Calculated properties

HSE06 on r2SCAN geometries gives an O atom (bonded to 1 In and 2 Ga; to 2 In and 2 Ga without the defect; 2.52 Å from the defect) at an O vacancy (charge +2; the missing O was bonded to 3 Ga; nearest metals Ga at 2.2 Å, Ga at 2.5 Å, Ga at 2.6 Å, Ga at 2.8 Å and Ga at 3.1 Å) in In-Ga-O in the amorphous phase (In:Ga at. ratio 2:1) (remark: such values missed their lab check; a learned potential made the glass; the structure isn't a minimum in HSE06) a nuclear quadrupole coupling constant C_Q of ¹⁷O of 5.37 MHz.

r2SCAN+rVV10 predicts that free-standing defect-free H-phase WSe2 monolayer with one Li adatom, at 6% biaxial tensile strain (remark: not checked against measurements) has an Eb for penetration through the sheet, from the landing site of 2.20 eV.

harmonic transition-state theory on r2SCAN+rVV10//rev-vdW-DF2 predicts that the reaction NiCl* → Ni* + Cl* on Si-terminated NiSi2(111) precovered with 15.6 Ni per nm² (1.15 nm² cell) (remark: the same calculation in rev-vdW-DF2 missed its lab check on clean surfaces' barriers; the saddle has no imaginary mode on a rigid slab) has a log10 of the forward rate constant in s⁻¹ at 200 °C of 4.1, a log10 of the forward rate constant in s⁻¹ at 300 °C of 5.6, a log10 of the forward rate constant in s⁻¹ at 400 °C of 6.6 and a log10 of the backward rate constant in site⁻¹ s⁻¹ at 300 °C and unit coverages of 11.5.

optB88-vdW//rev-vdW-DF2 predicts that the reaction AlCl3* → AlCl2* + Cl* on Al/Ni-terminated NiAl(110) precovered with 2.4 dmap per nm² (1.64 nm² cell, dmap: 1-dimethylamino-2-propoxide) (remark: the same calculation in rev-vdW-DF2 missed its lab check on clean surfaces' barriers; the layer has a lower arrangement that the search missed; the saddle has no imaginary mode on a rigid slab; the layer rearranges into a higher form than its reference, and a lower one may exist) has an activation energy from the adsorbed reactant of 0.08 eV.

DFT (r2SCAN) gives a Ga atom (bonded to 5 O at 1.86 to 2.02 Å) in amorphous 3:2:1 indium-gallium-zinc oxide (pristine, quenched model 7) (remark: such values missed their lab check; a learned potential made the glass) a NQCC C_Q for Ga-71 of 14.4 MHz and an asymmetry parameter η of the electric field gradient tensor of 0.36.

HSE06-D3(BJ)//r2SCAN+rVV10 predicts that the etch reaction SnF4(s) + en(g) → SnF4(en)(g) (en = ethylenediamine) of bulk SnF4 (I4/mmm) (remark: only r2SCAN+rVV10 has a lab check's verdict) has an overall reaction energy, normalized per atom removed of -0.52 eV.

r2SCAN+rVV10 gives a C atom (bonded to 2 C and Co, and to Ge of the surface) of intact adsorbed dicobalt hexacarbonyl tert-butylacetylene on unpassivated germanium (100) in the p(2×2) tilted-dimer structure (surface concentration Γ = 0.78 nm⁻²) (remark: partly dissociated, with a bond stretched by over 18%) a smallest bond length d(C–C) of 1.40 angstrom, a longest C-C bond distance of 1.53 angstrom, a carbon–cobalt bond length of 2.24 angstrom, an adsorbate–surface C–Ge bond length of 2.06 angstrom and a height relative to the topmost heavy atom of the surface before adsorption of 1.6 angstrom.

ωB97M-V//ωB97X-D3(BJ) gives the gas-phase dissociative ionization e⁻ + WO2(NEt2)2 → WO(NEt2)2 + O⁺ + 2 e⁻ (remark: not checked against measurements) a thermochemical threshold Eth(0 K) of 20.85 eV.

DFT-PBEsol gives Pca2₁ Hf0.5Zr0.5O2 with 3.12% Zn on cation sites, compensated by vacancies on 1.56% of O sites ((111) thin film, -2% epitaxial strain, one Zr16Hf15ZnO63 SQS supercell, lowest unconstrained path found for ferroelectric switching of 32 f.u.) (remark: not checked against measurements) an energy barrier for polarization reversal of 24.9 meV per formula unit.

rev-vdW-DF2 predicts that the band of the wag of CH2 bonded to C and O (mixed with the umbrella of CH3 bonded to C; 3 modes per cell) at the reacting site after the step O-H* + Hf(OEt)4 → O-Hf(OEt)3* + EtOH on α-cristobalite SiO2(101) surface with 4.9 single silanol groups per nm² (cell covering 1.6 square nanometres) (remark: not checked against measurements; the product may have lower forms) has an out-of-plane IR intensity per cell of 6.0 km/mol.

r2SCAN on r2SCAN+rVV10 geometries gives a surface O atom (bonded to 3 La, and to Si of the adsorbate; 0.4 Å above the adsorbate-free surface's top heavy atom) beside reacted SiMe3Cl (split into C3H9Si (on O) and Cl (on La)) on clean hexagonal La2O3(0001) (surface concentration Γ = 0.83 nm⁻²) (remark: other products may be lower) a Bader charge on O in the ground state of -1.57 e.

rev-vdW-DF2 predicts that the band of the C-C stretch of CH3 bonded to C (mixed with the rock of CH3 bonded to C; the 2nd highest in wavenumber of 3 such; 2 modes per cell) at the reacting site after the step N-H* + Mo(NtBu)2(NMe2)2 → N-Mo(NtBu)2(NMe2)* + HNMe2 on β-Si3N4(0001) with 6.0 NH2/nm² and 6.0 NH/nm² (cell covering 1.5 square nanometres) (remark: such values missed their lab check in r2SCAN+rVV10; the product may have lower forms) has a harmonic vibrational frequency (intensity-weighted average) of 893 cm-1.